Formula  Space group  Method  Remark  Result
Na2US3  C2/m  DFT (r2SCAN)  the magnetic order is undecided  max. atomic moment 1.94 Bohr magnetons; J_s 0.17 T; Fermi-level spin polarization magnitude 100 %; min(E_non-FM) − E_FM 0.0 meV per magnetic atom
Au3TiTe4  P2/m  r²SCAN+rVV10  the magnetic order is undecided  max. atomic moment 0.58 Bohr magnetons; J_s 0.04 T; Fermi-level spin polarization magnitude 29 %; min(E_non-FM) − E_FM 2 meV per magnetic atom
K2VTe3O12  R-3m  DFT (r2SCAN)  the magnetic order is undecided  max. atomic moment 0.74 Bohr magnetons; J_s 0.05 T
ZnNiF5  C2/c  r²SCAN+U  -  max. atomic moment 0.97 Bohr magnetons; J_s 0.00 T; min(E_non-FM) − E_FM -24 meV per magnetic atom